[HSE] tetragonal VNi2Zn(110) slab (space group #123), 3.6 Å thick film: average DOS within approximately ±0.2 eV of the Fermi level = 0.484 states/eV per atom